Relaxed structures from a DFT study of these cases:
- the Co-N pair (Co on Al's site and interstitial N) in Al (Fm-3m); 108-site supercell
- Co on Al's site in Al (Fm-3m); 108-site supercell
- interstitial N in Al (Fm-3m); 108-site supercell

They can include metastable forms, forms that only their symmetry keeps from distorting, and reference structures, such as a clean host or a free molecule. Many lattices were held, and may come from another functional. Learned potentials proposed many of the starting structures, and made any amorphous part.

A supercell with Co in place of Al and interstitial N (107 Al, 1 Co and 1 N atoms), relaxed in r2SCAN:
109
Lattice="0 0 11.9621 11.9621 0 0 0 11.9621 0" pbc="T T T"
Al 0.023 0.004 0.008
Al 6.013 1.916 0.024
Al 1.998 1.995 0.005
Al 9.932 1.958 0.049
Al 0.011 3.998 0.007
Al 3.982 3.993 0.008
Al 7.979 4.011 0.008
Al 1.998 5.985 0.003
Al 5.968 5.98 0.01
Al 9.969 5.985 0.005
Al 7.971 7.942 0.007
Al 0.005 7.969 0.008
Al 3.988 7.976 0.005
Al 1.992 9.956 0.01
Al 6.039 10.026 0.016
Al 9.891 10.001 0.024
Al 3.954 11.958 0.007
Co 7.934 11.921 0.101
Al 7.966 1.923 1.931
Al 9.898 11.954 1.931
Al 3.995 1.984 1.99
Al 11.95 1.981 1.986
Al 1.999 3.995 2.001
Al 5.986 3.975 1.988
Al 9.955 3.975 1.986
Al 0.007 5.986 2.001
Al 3.981 5.989 2.006
Al 7.966 5.984 2.004
Al 2.002 7.969 2.006
Al 5.988 7.989 1.982
Al 9.959 7.982 1.99
Al 4.002 9.975 1.982
Al 7.966 10.022 1.95
Al 11.95 9.973 1.988
Al 1.996 11.953 2.004
Al 6.034 11.953 1.95
Al 9.956 1.981 3.947
Al 2.007 2.007 3.977
Al 5.991 1.978 3.962
Al 0.008 3.995 3.97
Al 3.992 3.989 3.982
Al 7.973 3.985 3.972
Al 2.001 5.988 3.987
Al 5.968 5.985 3.985
Al 9.982 5.995 3.977
Al 0.001 7.979 3.982
Al 3.985 7.972 3.975
Al 7.967 7.97 3.976
Al 1.997 9.956 3.985
Al 5.981 9.968 3.967
Al 9.953 9.979 3.962
Al 3.982 11.955 3.976
Al 7.967 11.955 4
Al 11.96 11.961 3.972
Al 7.971 2.002 5.941
Al 9.977 11.959 5.941
Al 2.001 0.001 5.981
Al 5.967 0.002 5.977
Al 0.019 2 5.956
Al 3.985 2 5.979
Al 2.006 4.001 5.97
Al 5.968 3.994 5.971
Al 9.974 4.007 5.956
Al 0.013 5.993 5.97
Al 3.983 5.985 5.974
Al 7.975 5.988 5.981
Al 1.998 7.971 5.974
Al 5.966 7.964 5.971
Al 9.974 7.972 5.979
Al 0.007 9.955 5.971
Al 3.976 9.953 5.971
Al 7.976 9.954 5.977
Al 10.055 2.08 7.881
Al 7.912 11.899 7.9
Al 0.032 0 7.973
Al 2.009 2.005 7.968
Al 5.956 1.986 7.989
Al 0.021 4.009 7.972
Al 3.989 3.987 7.98
Al 7.975 4.019 7.973
Al 2.006 5.994 7.968
Al 5.975 5.984 7.979
Al 9.98 5.996 7.968
Al 0 7.976 7.98
Al 3.982 7.97 7.975
Al 7.972 7.969 7.979
Al 9.961 9.943 7.989
Al 1.997 9.963 7.979
Al 5.98 9.968 7.998
Al 3.982 11.959 7.979
N 8.995 1.02 8.95
Al 0.028 1.993 9.976
Al 3.994 1.982 9.984
Al 2.005 3.993 9.96
Al 5.999 3.96 9.978
Al 9.968 4.015 9.976
Al 0.005 5.992 9.96
Al 3.982 5.987 9.967
Al 7.973 5.989 9.969
Al 2 7.97 9.967
Al 5.992 7.987 9.985
Al 9.957 7.982 9.984
Al 4 9.979 9.985
Al 7.964 9.988 10.041
Al 11.935 9.987 9.978
Al 2.002 11.96 9.969
Al 6.001 11.951 10.041
Al 7.923 1.964 10.133
Al 9.939 11.911 10.133

A supercell with Co in place of Al and interstitial N (107 Al, 1 Co and 1 N atoms), relaxed in r2SCAN:
109
Lattice="0 0 11.9621 11.9621 0 0 0 11.9621 0" pbc="T T T"
Al 0.009 0.001 0.003
Al 3.963 0.004 0.039
Al 9.911 1.938 0.005
Al 1.985 2.004 0.007
Al 6.036 1.951 0.012
Al 3.99 3.99 0.005
Al 7.984 4.016 0.009
Al 11.958 3.986 0.006
Al 1.983 5.971 0.011
Al 5.978 5.976 0.006
Al 9.974 5.978 0.007
Al 7.984 7.943 0.009
Al 3.993 7.963 0.014
Al 11.95 7.971 0.009
Al 1.979 9.968 0.013
Al 6.048 10.012 0.043
Al 9.914 10.035 0.006
Co 7.98 11.945 0.006
Al 6.047 0.005 1.939
Al 9.909 0.006 1.935
Al 7.98 1.938 1.936
Al 7.981 10.035 1.939
Al 1.993 0.001 2
Al 4.009 1.985 1.986
Al 11.942 1.987 1.982
Al 1.989 3.99 2.002
Al 6 3.979 1.992
Al 9.965 3.977 1.991
Al 3.98 5.972 2.013
Al 7.982 5.978 1.999
Al 11.954 5.975 2.005
Al 1.983 7.962 2.01
Al 5.993 7.99 1.989
Al 9.96 7.989 1.985
Al 4.004 9.976 1.993
Al 11.935 9.977 1.99
Al 3.99 0.004 3.972
Al 7.978 0.001 3.997
Al 11.946 0.01 3.971
Al 1.983 2.014 3.978
Al 5.996 1.985 3.96
Al 9.957 1.987 3.967
Al 3.986 3.993 3.977
Al 7.981 3.986 3.983
Al 11.952 3.993 3.978
Al 1.986 5.979 3.992
Al 5.98 5.971 3.979
Al 9.979 5.975 3.979
Al 3.993 7.974 3.978
Al 7.984 7.971 3.975
Al 11.956 7.973 3.981
Al 1.989 9.96 3.982
Al 5.997 9.982 3.956
Al 9.965 9.977 3.96
Al 5.985 0.004 5.944
Al 3.986 9.964 5.945
Al 1.981 0 5.968
Al 9.975 0.001 5.98
Al 3.992 2.01 5.971
Al 7.982 2.004 5.973
Al 11.953 2.014 5.971
Al 1.984 4.001 5.971
Al 5.973 3.997 5.978
Al 9.977 3.99 5.976
Al 0.005 5.979 5.974
Al 3.985 5.976 5.976
Al 7.985 5.971 5.97
Al 1.987 7.964 5.975
Al 5.972 7.964 5.965
Al 9.985 7.962 5.97
Al 7.988 9.968 5.967
Al 11.956 9.96 5.976
Al 3.925 0.065 7.912
Al 6.067 9.907 7.916
Al 8.014 0.004 7.951
Al 11.947 0.004 7.977
Al 1.984 2.01 7.979
Al 6.003 2.021 7.99
Al 9.961 1.985 7.996
Al 3.989 3.995 7.976
Al 7.98 3.99 7.978
Al 11.951 3.993 7.973
Al 1.988 5.976 7.972
Al 5.977 5.97 7.968
Al 9.988 5.972 7.967
Al 3.985 7.939 7.973
Al 7.989 7.963 7.981
Al 11.952 7.974 7.98
Al 1.958 9.964 7.973
Al 9.967 9.976 7.992
N 5.014 10.984 9.001
Al 1.956 0.004 9.972
Al 9.914 0.005 10.034
Al 4.003 2.021 9.99
Al 7.986 1.951 10.024
Al 11.935 1.985 9.983
Al 1.991 3.997 9.961
Al 5.998 3.983 9.985
Al 9.967 3.979 9.987
Al 3.981 5.97 9.964
Al 7.981 5.976 9.966
Al 11.953 5.971 9.967
Al 1.978 7.964 9.96
Al 5.998 7.951 9.985
Al 9.964 7.99 9.981
Al 8.018 10.012 10.035
Al 11.931 9.982 9.984
Al 6.114 0.051 10.102
Al 3.929 9.907 10.054

A supercell with Co in place of Al and interstitial N (107 Al, 1 Co and 1 N atoms), relaxed in r2SCAN with forces of up to 0.17 eV/Å left:
109
Lattice="0 0 11.9621 11.9621 0 0 0 11.9621 0" pbc="T T T"
Al 3.977 7.965 0
N 7.033 11.02 0.942
Al 9.937 0.013 1.922
Al 7.988 1.962 1.922
Al 1.991 0.006 1.997
Al 5.931 0.038 2.044
Al 3.996 1.997 1.984
Al 11.948 1.982 1.972
Al 1.99 3.983 1.995
Al 5.995 3.977 1.98
Al 9.957 3.973 1.972
Al 3.985 5.97 1.993
Al 7.98 5.978 1.997
Al 11.958 5.978 1.995
Al 5.967 7.94 2.008
Al 1.983 7.972 1.993
Al 9.972 7.984 1.984
Al 8.013 9.918 2.044
Al 3.953 9.954 2.008
Al 11.951 9.982 1.98
Al 3.977 0 3.998
Al 7.981 0.007 4.012
Al 11.951 0.002 3.973
Al 1.991 1.995 3.983
Al 5.991 1.997 3.979
Al 9.963 1.989 3.964
Al 3.992 3.982 3.983
Al 7.976 3.977 3.973
Al 11.954 3.979 3.972
Al 1.993 5.981 3.984
Al 5.981 5.97 3.99
Al 9.97 5.978 3.983
Al 3.981 7.968 3.994
Al 7.975 7.965 3.998
Al 11.957 7.979 3.983
Al 1.983 9.969 3.99
Al 5.967 9.954 4.022
Al 9.972 9.979 3.979
Al 1.989 0.002 5.986
Al 5.977 0.006 5.984
Al 9.976 0.002 5.968
Al 3.991 1.995 5.984
Al 7.977 2.001 5.968
Al 11.958 1.993 5.977
Al 1.995 3.986 5.979
Al 5.98 3.983 5.985
Al 9.968 3.983 5.977
Al 3.991 5.981 5.981
Al 7.977 5.976 5.986
Al 11.961 5.983 5.979
Al 1.993 7.978 5.981
Al 5.981 7.972 5.992
Al 9.97 7.979 5.984
Al 3.985 9.969 5.992
Al 7.98 9.965 5.984
Al 11.958 9.967 5.985
Al 7.983 0.008 7.934
Al 4.002 0.002 7.985
Al 11.959 0.005 7.977
Al 1.998 1.993 7.979
Al 6.003 1.982 7.989
Al 9.96 1.985 7.981
Al 4.003 3.979 7.983
Al 7.979 3.985 7.977
Al 11.951 3.977 7.985
Al 1.995 5.983 7.976
Al 5.98 5.978 7.979
Al 9.968 5.985 7.979
Al 3.992 7.979 7.98
Al 7.976 7.989 7.985
Al 11.954 7.99 7.983
Al 1.99 9.967 7.979
Al 5.995 9.982 7.985
Al 9.957 9.99 7.989
Al 2.006 0.002 9.961
Al 6.053 0.013 10
Al 9.935 0.02 10.002
Al 4.011 1.989 9.973
Al 7.994 1.961 10.002
Al 11.956 1.985 9.977
Al 1.998 3.983 9.969
Al 6.003 3.973 9.98
Al 9.96 3.981 9.977
Al 3.991 5.978 9.967
Al 7.977 5.994 9.961
Al 11.958 5.985 9.969
Al 1.991 7.979 9.967
Al 5.991 7.984 9.965
Al 9.963 7.999 9.973
Al 3.996 9.979 9.965
Al 7.988 10.04 10
Al 11.948 9.99 9.98
Co 8.166 0.192 11.771
Al 6.053 1.962 11.949
Al 9.935 1.961 11.943
Al 5.931 9.918 11.924
Al 9.937 10.04 11.949
Al 0.041 0.008 11.954
Al 3.963 0.007 11.956
Al 2.006 2.001 11.96
Al 4.002 3.977 11.961
Al 7.983 4.029 11.954
Al 11.959 3.985 11.957
Al 1.989 5.976 11.96
Al 5.977 5.978 11.956
Al 9.976 5.994 11.96
Al 7.981 7.95 11.956
Al 11.951 7.989 11.961
Al 1.991 9.965 11.956
